First-principles data

formula & space group & system & functional & remark & result \\
\hline
CaF2-type nickel disilicide & - & (111) surface, thickness t = 9.3 Å & DFT-LDA & - & electronic density of states near the Fermi level (within about 0.2 eV) 0.319 states/eV per atom \\
orthorhombic platinum monosilicide & Pnma & (001) surface, thickness t = 11.9 Å & GGA-PBE & - & electronic density of states near the Fermi level (within about 0.2 eV) 0.316 states/eV per atom \\
SrAg$_{2}$ & Imma & (110) surface, thickness t = 6.2 Å & AM05 & - & electronic density of states near the Fermi level (within about 0.2 eV) 0.392 states/eV per atom \\
CoNiB2 & Amm2 & - & DFT-LDA & - & electronic density of states near the Fermi level (within about 0.2 eV) 0.531 states/eV per atom; mean Fermi velocity ⟨v$_{F}$⟩ 3.193 10⁵ m/s \\
delta′-dititanium nitride & - & (110) surface, thickness t = 4.4 Å & GGA-PBEsol & - & electronic density of states near the Fermi level (within about 0.2 eV) 1.247 states/eV per atom \\
ordered TiSi$_{0.5}$Ge$_{0.5}$ & - & (010)-oriented film, thickness t ≈ 7 Å (ordered-cell indices) & GGA-PBEsol & - & electronic density of states near the Fermi level (within about 0.2 eV) 0.742 states/eV per atom \\
CdI2-type platinum(IV) selenide & - & - & r2SCAN meta-GGA & - & electronic density of states near the Fermi level (within about 0.2 eV) 0.200 states/eV per atom \\
HfTiN & Cmmm & (010) surface, thickness t = 14.9 Å & r2SCAN meta-GGA & - & electronic density of states near the Fermi level (within about 0.2 eV) 0.705 states/eV per atom \\
gallium bismide & - & (110)-oriented film, slab thickness of about 11 Å & GGA-PBEsol & doubtful & electronic density of states near the Fermi level (within about 0.2 eV) 0.054 states/eV per atom \\
CoNiSi4 & R-3m & (11-20) surface, 7.6 Å film & GGA-PBE & - & electronic density of states near the Fermi level (within about 0.2 eV) 0.443 states/eV per atom \\
C54 titanium disilicide & - & (010) surface, thickness t = 10.2 Å & GGA-PBE & - & electronic density of states near the Fermi level (within about 0.2 eV) 0.524 states/eV per atom \\
Ti$_{2}$Ga & - & (10$\bar{1}$0)-oriented film, t ≈ 8 Å, outermost Ga atoms replaced with Sn & r2SCAN meta-GGA & - & electronic density of states near the Fermi level (within about 0.2 eV) 0.860 states/eV per atom; electron spin polarization in an energy window around E$_{F}$ -10.16 %; maximum spin magnetic moment on a single atom 0.537 Bohr magnetons \\
PdNiSi$_{2}$ & Pmn2$_{1}$ & - & r2SCAN meta-GGA & - & electronic density of states near the Fermi level (within about 0.2 eV) 0.284 states/eV per atom \\
AsNbS$_{4}$ & Cm & - & r2SCAN+rVV10 & - & electronic density of states near the Fermi level (within about 0.2 eV) 0.126 states/eV per atom \\
ZrTiSi4 & Amm2 & (010) surface, 7.2 Å film & revPBE & - & electronic density of states near the Fermi level (within about 0.2 eV) 0.621 states/eV per atom \\
ZnAuGe2 & Pmn21 & (100) surface, 8.0 Å film & revPBE & - & electronic density of states near the Fermi level (within about 0.2 eV) 0.336 states/eV per atom \\
TaWS$_{4}$ & Cm & 2D form, N = 2 layers & MS2 & - & electronic density of states near the Fermi level (within about 0.2 eV) 0.422 states/eV per atom \\
nickel monohydride & Fm$\bar{3}$m & (001) surface, thickness t = 7.3 Å & GGA-PBE & doubtful & electronic density of states near the Fermi level (within about 0.2 eV) 0.529 states/eV per atom \\
LaScGe & I4/mmm & (100) surface, thickness t = 6.5 Å & GGA-PBEsol & - & electronic density of states near the Fermi level (within about 0.2 eV) 1.575 states/eV per atom \\
Nb$_{3}$B$_{2}$ & P4/mbm & - & GGA-PBE & - & electronic density of states near the Fermi level (within about 0.2 eV) 0.269 states/eV per atom \\
auricupride (Cu$_{3}$Au) & - & - & WC & - & electronic density of states near the Fermi level (within about 0.2 eV) 0.318 states/eV per atom \\
MnFeCo & Fmm2 & - & GGA-PBE & - & electronic density of states near the Fermi level (within about 0.2 eV) 1.412 states/eV per atom; mean Fermi velocity ⟨v$_{F}$⟩ 2.452 10⁵ m/s; electron spin polarization in an energy window around E$_{F}$ 18.31 %; maximum spin magnetic moment on a single atom 2.289 Bohr magnetons \\
covellite CuS & P63/mmc & (0001) surface, 5.4 Å film & GGA-PBEsol & - & electronic density of states near the Fermi level (within about 0.2 eV) 0.539 states/eV per atom \\
fluorite-type PtSn$_{2}$ & - & (111) surface, thickness t = 14.9 Å & GGA-PBE & - & electronic density of states near the Fermi level (within about 0.2 eV) 0.455 states/eV per atom \\